Simulation summary

[PBE+D3(BJ)] ZnSnO2 [#99]: softest optical mode frequency at q = 0 (negative if unstable) = 154.8 cm-1
[PBE] Al2SeS [#31], -0.5% [001] uniaxial strain: softest optical mode frequency at q = 0 (negative if unstable) = 62.40 cm-1, average high-frequency dielectric constant = 6.218
[PBE] A15 V3As [#223], under biaxial strain of +1% in the (110) plane: softest optical mode frequency at q = 0 (negative if unstable) = 140.8 cm-1
[SevenNet-0 (machine-learned potential)] NbTiCl6 [#225]: softest optical mode frequency at q = 0 (negative if unstable) = -68.29 cm-1
[PBEsol] ZnBaF2Cl2 [#166]: softest optical mode frequency at q = 0 (negative if unstable) = -167.7 cm-1
[LDA] NiO [#129]: softest optical mode frequency at q = 0 (negative if unstable) = 178.9 cm-1
[PBEsol] SnSb [P6/mmm]: softest optical mode frequency at q = 0 (negative if unstable) = 18.03 cm-1
[r2SCAN] MgZn4S5 [R3m]: softest optical mode frequency at q = 0 (negative if unstable) = 44.93 cm-1